Calculated properties

| crystal | symmetry | method | result |
|---|---|---|---|
| Ba2MnSiO6 | P21 | r²SCAN+U | max. atomic moment 2.53 μ_B; magnetisation μ0M 0.00 T; magnetic energy difference ΔE = E_other − EFM (lowest-energy other order) -122 meV per magnetic atom |
| trigonal MgCd2As2 | P-3m1 | HSE | computed smallest direct gap 0.57 eV; theoretical density 5.92 g/cm^3 |
| cubic Cs2Ti2O5 | P-43m | r²SCAN | theoretical density 3.52 g/cm^3; cohesive energy per atom 5.56 eV atom⁻¹ |
| Lu5Os3Ir8B2 | P3m1 | r²SCAN | volume 16.0 Å3/atom |